Simulation summary

With PBEsol on r2SCAN geometries, we obtain for an extra K atom in amorphous Ta75Si25 (relaxed from the largest voids, mean over sites) (remark: the same calculation in r2SCAN missed its lab check; a learned potential made the glass; single hops understate the barrier to diffusion) a single-hop diffusion barrier, easiest hop of 1.57 eV and a saddle-point solution energy of the lowest-barrier hop vs. bulk K of 7.67 eV.

With r2SCAN, we obtain for the complex formed by a substitutional Ti impurity at the Hf site and H at an interstitial site in hafnium oxide (Pca2_1, orthorhombic) (ground-state structure at each charge state q) (remark: not checked against measurements) an ε(0/+1) − E_v of 2.96 eV, a pressure coefficient of the (+1/0) transition level relative to the valence band maximum of 17 meV/GPa and a d(E_C − E_T)/dp, +1/0 level of -6 meV/GPa.

With rev-vdW-DF2, we obtain for Sc(acac)3 adsorbed on Al/Sc-terminated Al3Sc(111) precovered with 2.5 CH3CH(CH2)CH3 per nm² (2.03 nm² cell, acac: acetylacetonate) a maximum Sc-O bond length within the adsorbate of 2.27 Å, a maximum C-O bond length within the adsorbate of 1.50 Å and a Sc-C bond length of the adsorbed species of 2.74 Å.

With LAK on r2SCAN geometries, we obtain for an O atom (bonded to 1 In and 3 Zn; 3.08 Å from the defect) at an O vacancy with one H 3.6 Å away (charge -1; as H on metal; the missing O was bonded to 4 Zn; the metals nearest to the vacant site are Zn at 1.6 Å, In at 1.6 Å, Zn at 1.9 Å, Zn at 3.3 Å and Zn at 3.5 Å) in amorphous oxide with a metal composition of In:Ga:Zn = 1:3:6 (remark: such values missed their lab check; a learned potential made the glass; metals trap two of the electrons, and in HSE06 such forms are almost never as stable as charge +1; the sign means little, as η is near 1) a C_Q (e²qQ/h) of ¹⁷O of 1.20 MHz.

Calculations on gaseous CoH(chd) (name: (1,3-cyclohexadiene)hydridocobalt) with binary-encounter-Bethe (BEB) theory on G0W0 levels//ωB97X-D3(BJ) (remark: not checked against measurements) yield a rate coefficient for ionization by electron impact (Maxwell–Boltzmann distribution, k_BT_e = 2 eV) of 8.4e-16 m³/s, a rate coefficient for ionization by electron impact (Maxwell–Boltzmann distribution, k_BT_e = 3 eV) of 5.3e-15 m³/s, a rate coefficient for ionization by electron impact (Maxwell–Boltzmann distribution, k_BT_e = 5 eV) of 2.9e-14 m³/s and a rate coefficient for ionization by electron impact (Maxwell–Boltzmann distribution, k_BT_e = 10 eV) of 1.4e-13 m³/s.

With r2SCAN, we obtain for a Zn atom (bonded to 4 O; 3.51 Å from the defect) at an O vacancy (charge +2; the missing O was bonded to 4 Zn; nearest metals Zn at 2.1 Å, Zn at 2.6 Å, Zn at 2.7 Å, Zn at 2.8 Å and Zn at 3.4 Å) in a-Ga-Zn-O (cation ratio Ga:Zn = 1:5) (remark: such values missed their lab check; a learned potential made the glass) an electric quadrupole interaction constant C_Q(⁶⁷Zn) of 12.1 MHz and an EFG asymmetry parameter η of 0.77.

With r2SCAN, we obtain for an O atom (bonded to 3 Ga; 3.87 Å from the defect) at interstitial H (charge -1; as H on metal; nearest metals Ga at 1.5 Å, Ga at 2.7 Å, Ga at 2.8 Å, Ga at 2.9 Å and Ga at 3.1 Å) in a-In-Ga-O (cation ratio In:Ga = 1:5) (remark: such values missed their lab check; a learned potential made the glass; usually not the lowest form at this charge) a C_Q (e²qQ/h) of ¹⁷O of 5.39 MHz and an EFG asymmetry parameter η of 0.79.

With LDA on r2SCAN+rVV10 geometries, we obtain for a ferroelectric o-phase (Pca21) Hf0.5Zr0.5O2 (001) layer between two grounded Mo (110) contacts (8 cation planes thick, ordered alloy, bcc Mo strained to fit the film, abrupt single-domain model, polarization counted from cubic fluorite, with Sr in place of all the outermost cations and 1 O removed for each outermost cation at its top interface, polarized away from the top interface) (remark: not checked against measurements) an E_z in the film (+z along the out-of-plane polarization) of -3.7 MV/cm.